Calculated properties

Compound & System & Theory & Remark & Result \\
\hline
β-Si$_{3}$N$_{4}$(0001) with a NH$_{2}$ coverage of 6.0 nm⁻² and a NH coverage of 6.0 nm⁻² & etch step (*N)2(*NH)SiF + H2O(g) → (*N)2SiF(OH)···*NH2 (H2O adding across the Si-N back bond (to *NH)), 1.50 nm^2 surface supercell & transition-state theory on HSE06-D3(BJ)//r2SCAN+rVV10 & r2SCAN+rVV10 missed its lab check on barriers & log10 of the rate of crossing the barrier in s⁻¹ (from the gas at 1 Torr, per free site, 25 °C) -20.3; log10 of the rate of crossing the barrier in s⁻¹ (from the gas at 1 Torr, per free site, 250 °C) -11.0; log10 of the rate of crossing the barrier in s⁻¹ (from the gas at 1 Torr, per free site, 600 °C) -5.9; log10 of the rate constant of crossing the barrier in s⁻¹ (from the adsorbed state, 25 °C) -16.7; log10 of the rate constant of crossing the barrier in s⁻¹ (from the adsorbed state, 250 °C) -4.8; log10 of the rate constant of crossing the barrier in s⁻¹ (from the adsorbed state, 600 °C) 1.4 \\
clean bixbyite Y$_{2}$O$_{3}$(111) & ligand transfer O* + SOCl2 → O-SOCl* + Cl*, which hands Cl to a top Y atom (originally bonded to 5 O), 1.94 nm^2 surface supercell & transition-state theory on ωB97M-V//r2SCAN+rVV10 & not checked against measurements; a lower path may exist & log10 of the rate of crossing the barrier in s⁻¹ (from the gas at 1 Torr, per free site, 350 °C) 4.5; log10 of the rate constant of crossing the barrier in s⁻¹ (from the adsorbed state, 150 °C) 4.8; log10 of the rate constant of crossing the barrier in s⁻¹ (from the adsorbed state, 250 °C) 6.2; log10 of the rate constant of crossing the barrier in s⁻¹ (from the adsorbed state, 350 °C) 7.2 \\
clean (2×1)-reconstructed Si$_{0.5}$Ge$_{0.5}$(001) under −2.0% epitaxial strain, matched to Si & reaction SiH2Cl2(g) → SiHCl2* + H* (dissociative adsorption) at the two atoms of one dimer (bare Si and bare Si), periodic surface cell, 2.36 nm² & transition-state theory on HSE06-D3(BJ)//r2SCAN+rVV10 & r2SCAN+rVV10 missed its lab check on barriers; one random arrangement of the alloy & log10 of the rate of crossing the barrier in s⁻¹ (from the gas at 1 Torr, per free site, 400 °C) 3.3; log10 of the rate of crossing the barrier in s⁻¹ (from the gas at 1 Torr, per free site, 600 °C) 2.9; log10 of the rate of crossing the barrier in s⁻¹ (from the gas at 1 Torr, per free site, 800 °C) 2.7; log10 of the rate of crossing the barrier in s⁻¹ (from the gas at 1 Torr, per free site, 1000 °C) 2.5; log10 of the rate constant of crossing the barrier in s⁻¹ (from the adsorbed state, 400 °C) 9.8; log10 of the rate constant of crossing the barrier in s⁻¹ (from the adsorbed state, 600 °C) 10.2 \\
bare (001) face of GaAs with the β-type centered (4×4) reconstruction & reaction AsH3(g) → AsH2* + H* (dissociative adsorption) at the two atoms of one dimer (bare As and bare As), at the center dimer of a dimer block, 1.28 nm² supercell & transition-state theory on HSE06-D3(BJ)//r2SCAN+rVV10 & r2SCAN+rVV10 missed its lab check on barriers & log10 of the rate of crossing the barrier in s⁻¹ (from the gas at 1 Torr, per free site, 400 °C) -7.0; log10 of the rate of crossing the barrier in s⁻¹ (from the gas at 1 Torr, per free site, 550 °C) -5.1; log10 of the rate of crossing the barrier in s⁻¹ (from the gas at 1 Torr, per free site, 700 °C) -3.7; log10 of the rate constant of crossing the barrier in s⁻¹ (from the adsorbed state, 400 °C) -0.4; log10 of the rate constant of crossing the barrier in s⁻¹ (from the adsorbed state, 550 °C) 1.9; log10 of the rate constant of crossing the barrier in s⁻¹ (from the adsorbed state, 700 °C) 3.5 \\
amorphous SiO2 with 4.1 OH per nm² & etch step (*O)2Si(OH)2 + HF(g) → (*O)2SiF(OH) + H2O(g) (HF replacing OH), at a site where one Si atom starts bonded to O at 1.60, O at 1.63, O at 1.64, O at 1.64 Å, 1.45 nm² cell & transition-state theory on ωB97M-V//r2SCAN+rVV10 with a CCSD(T) cluster correction & r2SCAN+rVV10 missed its lab check on barriers; one patch of a glass that a learned potential made; one site of one small amorphous model; the surface is metastable, as it has a lower form & log10 of the rate of crossing the barrier in s⁻¹ (from the gas at 1 Torr, per free site, 25 °C) -6.0; log10 of the rate of crossing the barrier in s⁻¹ (from the gas at 1 Torr, per free site, 250 °C) -2.5; log10 of the rate of crossing the barrier in s⁻¹ (from the gas at 1 Torr, per free site, 600 °C) -0.6; log10 of the rate constant of crossing the barrier in s⁻¹ (from the adsorbed state, 25 °C) -4.4; log10 of the rate constant of crossing the barrier in s⁻¹ (from the adsorbed state, 250 °C) 2.6; log10 of the rate constant of crossing the barrier in s⁻¹ (from the adsorbed state, 600 °C) 6.2 \\
Si(100) 2×1 with both atoms of every dimer bearing one H & etch step (*Si)2(*SiH)GeF + HF(g) → (*Si)(*SiH)GeF2 + *SiH (HF breaking the Ge-Si back bond; Ge in place of the reacting Si atom), 1.18 nm^2 surface supercell & transition-state theory on RPBE//r2SCAN+rVV10 & r2SCAN+rVV10 missed its lab check on barriers & log10 of the rate of crossing the barrier in s⁻¹ (from the gas at 1 Torr, per free site, 25 °C) -22.9; log10 of the rate of crossing the barrier in s⁻¹ (from the gas at 1 Torr, per free site, 250 °C) -11.8; log10 of the rate of crossing the barrier in s⁻¹ (from the gas at 1 Torr, per free site, 600 °C) -5.7; log10 of the rate constant of crossing the barrier in s⁻¹ (from the adsorbed state, 25 °C) -15.7 \\
4H-polytype SiC(11-20) covered by H & reaction CH3(g) + H* → CH4(g) (abstraction by a radical) at a surface Si atom, periodic surface cell, 1.07 nm² & transition-state theory on RPBE//r2SCAN+rVV10 & r2SCAN+rVV10 missed its lab check on barriers & log10 of the rate of crossing the barrier in s⁻¹ (from the gas at 1 Torr, per free site, 1100 °C) 3.2; log10 of the rate of crossing the barrier in s⁻¹ (from the gas at 1 Torr, per free site, 1350 °C) 3.4; log10 of the rate of crossing the barrier in s⁻¹ (from the gas at 1 Torr, per free site, 1600 °C) 3.6 \\
uncovered Cu(111) surface & reaction W(CO)6 → W(CO)5* + CO* (dissociative adsorption), periodic surface cell, 0.88 nm² & transition-state theory on r2SCAN+rVV10 & this method missed its lab check on barriers; a barrierless path may exist & log10 of the rate of crossing the barrier in s⁻¹ (from the gas at 1 Torr, per free site, 400 °C) 3.9 \\
AlN (10-10) facet with one Al–NH$_{2}$ bond per top Al and one N–H bond per top N & reaction N-AlMe(OiPr)* + NH2 → N-Al(OiPr)(CH2)* + NH3 (hydrogen abstraction by a radical; following N-H* + AlMe2(OiPr) → N-AlMe(OiPr)* + CH4; the grafted Al is bonded to one N and one NH2 of the surface), slab area 0.93 nm² per cell & transition-state theory on r2SCAN+rVV10 & not checked against measurements & log10 of the rate of crossing the barrier in s⁻¹ (from the gas at 1 Torr, per free site, 100 °C) 4.3; log10 of the rate of crossing the barrier in s⁻¹ (from the gas at 1 Torr, per free site, 200 °C) 4.1; log10 of the rate of crossing the barrier in s⁻¹ (from the gas at 1 Torr, per free site, 300 °C) 4.0; log10 of the rate of crossing the barrier in s⁻¹ (from the gas at 1 Torr, per free site, 400 °C) 3.9; log10 of the rate constant of crossing the barrier in s⁻¹ (from the adsorbed state, 100 °C) 10.6; log10 of the rate constant of crossing the barrier in s⁻¹ (from the adsorbed state, 200 °C) 10.8 \\
YF$_{3}$ (010) & ligand transfer F* + SiCl4 → Cl* + SiFCl3, which hands Cl to a top Y atom (originally bonded to 8 F), 1.66 nm^2 surface supercell & transition-state theory on RPBE//r2SCAN+rVV10 & r2SCAN+rVV10 missed its lab check on barriers & log10 of the rate of crossing the barrier in s⁻¹ (from the gas at 1 Torr, per free site, 150 °C) -16.6; log10 of the rate of crossing the barrier in s⁻¹ (from the gas at 1 Torr, per free site, 250 °C) -13.3; log10 of the rate of crossing the barrier in s⁻¹ (from the gas at 1 Torr, per free site, 350 °C) -10.9 \\
otherwise clean AlAs(110) & reaction AsH3(g) + CH3* → AsH2* + CH4(g) (exchange with a surface group; the molecule's H atom bonds to the surface group's C atom, and the rest of the molecule stays on the surface) at a surface Al atom, a neighbouring As bears H, 1.36 nm² cell & transition-state theory on ωB97M-V//r2SCAN+rVV10 & not checked against measurements; the barrier may be largely the molecule's release from another site & log10 of the rate of crossing the barrier in s⁻¹ (from the gas at 1 Torr, per free site, 400 °C) -6.4; log10 of the rate of crossing the barrier in s⁻¹ (from the gas at 1 Torr, per free site, 550 °C) -4.9; log10 of the rate of crossing the barrier in s⁻¹ (from the gas at 1 Torr, per free site, 700 °C) -3.8; log10 of the rate constant of crossing the barrier in s⁻¹ (from the adsorbed state, 400 °C) -2.5; log10 of the rate constant of crossing the barrier in s⁻¹ (from the adsorbed state, 550 °C) 0.1; log10 of the rate constant of crossing the barrier in s⁻¹ (from the adsorbed state, 700 °C) 1.9 \\
H/Ge(111) at a coverage of one H on every top-layer Ge atom & etch step (*Ge)GeHCl2 + HF(g) → *GeH + GeHCl2F(g) (HF breaking the last Ge-Ge back bond), supercell cross-section 1.25 nm² & transition-state theory on HSE06-D3(BJ)//r2SCAN+rVV10 & r2SCAN+rVV10 missed its lab check on barriers & log10 of the rate of crossing the barrier in s⁻¹ (from the gas at 1 Torr, per free site, 25 °C) -28.9; log10 of the rate of crossing the barrier in s⁻¹ (from the gas at 1 Torr, per free site, 250 °C) -15.3; log10 of the rate of crossing the barrier in s⁻¹ (from the gas at 1 Torr, per free site, 600 °C) -8.0; log10 of the rate constant of crossing the barrier in s⁻¹ (from the adsorbed state, 25 °C) -23.5; log10 of the rate constant of crossing the barrier in s⁻¹ (from the adsorbed state, 250 °C) -8.5 \\
β-ZrF$_{4}$ (-111) surface & ligand transfer F* + SiHCl(CH3)2 → Cl* + SiHF(CH3)2, which hands Cl to a top Zr atom (originally bonded to 6 F), 1.80 nm^2 surface supercell & transition-state theory on rev-vdW-DF2//r2SCAN+rVV10 & r2SCAN+rVV10 missed its lab check on barriers; the barrier may be largely the molecule's release from another site & log10 of the rate of crossing the barrier in s⁻¹ (from the gas at 1 Torr, per free site, 150 °C) -5.7; log10 of the rate of crossing the barrier in s⁻¹ (from the gas at 1 Torr, per free site, 250 °C) -4.5; log10 of the rate of crossing the barrier in s⁻¹ (from the gas at 1 Torr, per free site, 350 °C) -3.7; log10 of the rate constant of crossing the barrier in s⁻¹ (from the adsorbed state, 150 °C) 1.0; log10 of the rate constant of crossing the barrier in s⁻¹ (from the adsorbed state, 250 °C) 3.1; log10 of the rate constant of crossing the barrier in s⁻¹ (from the adsorbed state, 350 °C) 4.6 \\
SnF$_{4}$ (001) & ligand transfer F* + SiHCl(CH3)2 → Cl* + SiHF(CH3)2, which hands Cl to a top Sn atom (originally bonded to 6 F), 1.65 nm^2 surface supercell & transition-state theory on RPBE//r2SCAN+rVV10 & r2SCAN+rVV10 missed its lab check on barriers; a higher saddle may lie on the way & log10 of the rate of crossing the barrier in s⁻¹ (from the gas at 1 Torr, per free site, 150 °C) -12.2; log10 of the rate of crossing the barrier in s⁻¹ (from the gas at 1 Torr, per free site, 250 °C) -9.9; log10 of the rate of crossing the barrier in s⁻¹ (from the gas at 1 Torr, per free site, 350 °C) -8.3 \\
amorphous InGaZnO4 with 6.9 OH per nm² & reaction O-Si(SiCl3)Cl2* + H2O → O-Si(SiCl3)Cl(OH)* + HCl (co-reactant's ligand exchange; following O-H* + Si2Cl6 → O-Si(SiCl3)Cl2* + HCl; the grafted Si is bonded to one O of the surface; SiCl3 = trichlorosilyl), 1.16 nm² cell & transition-state theory on HSE06-D3(BJ)//r2SCAN+rVV10 & r2SCAN+rVV10 missed its lab check on barriers; one patch of a glass that a learned potential made & log10 of the rate of crossing the barrier in s⁻¹ (from the gas at 1 Torr, per free site, 100 °C) 1.3; log10 of the rate of crossing the barrier in s⁻¹ (from the gas at 1 Torr, per free site, 200 °C) 1.4; log10 of the rate of crossing the barrier in s⁻¹ (from the gas at 1 Torr, per free site, 300 °C) 1.5; log10 of the rate of crossing the barrier in s⁻¹ (from the gas at 1 Torr, per free site, 400 °C) 1.6; log10 of the rate constant of crossing the barrier in s⁻¹ (from an intermediate, 100 °C) 1.7; log10 of the rate constant of crossing the barrier in s⁻¹ (from an intermediate, 200 °C) 4.1 \\
bare rutile TiO2(110) & etch step CH3F(g) → CH3 (on 1 O) + F (on 1 Ti) (CH3F breaking its C-F bond), 1.15 nm² cell & transition-state theory on RPBE//r2SCAN+rVV10 & not checked against measurements; sensitive to the slab's thickness & log10 of the rate of crossing the barrier in s⁻¹ (from the gas at 1 Torr, per free site, 25 °C) -32.4; log10 of the rate of crossing the barrier in s⁻¹ (from the gas at 1 Torr, per free site, 250 °C) -17.9; log10 of the rate of crossing the barrier in s⁻¹ (from the gas at 1 Torr, per free site, 600 °C) -9.9 \\
hydroxylated rutile-SnO$_{2}$(110) carrying 4.7 terminal OH nm⁻² and 4.7 bridging OH nm⁻² & reaction O-Sn(NMe2)3* + H2O → O-Sn(NMe2)2(OH)* + HNMe2 (co-reactant's ligand exchange; following O-H* + Sn(NMe2)4 → O-Sn(NMe2)3* + HNMe2; the grafted Sn is bonded to one O and one OH of the surface), periodic surface cell, 1.29 nm² & transition-state theory on HSE06-D3(BJ)//r2SCAN+rVV10 & r2SCAN+rVV10 missed its lab check on barriers; a barrierless path may exist; a lower path may exist; sensitive to the slab's thickness & log10 of the rate of crossing the barrier in s⁻¹ (from the gas at 1 Torr, per free site, 100 °C) -1.9; log10 of the rate of crossing the barrier in s⁻¹ (from the gas at 1 Torr, per free site, 200 °C) -1.1; log10 of the rate of crossing the barrier in s⁻¹ (from the gas at 1 Torr, per free site, 300 °C) -0.6; log10 of the rate of crossing the barrier in s⁻¹ (from the gas at 1 Torr, per free site, 400 °C) -0.2; log10 of the rate constant of crossing the barrier in s⁻¹ (from the adsorbed state, 100 °C) 0.6; log10 of the rate constant of crossing the barrier in s⁻¹ (from the adsorbed state, 200 °C) 3.2 \\
clean (-111)-oriented slab of monoclinic HfO$_{2}$ & etch step CF4(g) → CF3 (on 1 O) + F (on 1 Hf) (CF4 breaking its C-F bond), 1.31 nm^2 surface supercell & transition-state theory on r2SCAN+rVV10 & not checked against measurements & log10 of the rate of crossing the barrier in s⁻¹ (from the gas at 1 Torr, per free site, 25 °C) -24.9; log10 of the rate of crossing the barrier in s⁻¹ (from the gas at 1 Torr, per free site, 250 °C) -13.3; log10 of the rate of crossing the barrier in s⁻¹ (from the gas at 1 Torr, per free site, 600 °C) -6.9; log10 of the rate constant of crossing the barrier in s⁻¹ (from the adsorbed state, 25 °C) -21.0; log10 of the rate constant of crossing the barrier in s⁻¹ (from the adsorbed state, 250 °C) -6.7; log10 of the rate constant of crossing the barrier in s⁻¹ (from the adsorbed state, 600 °C) 0.9 \\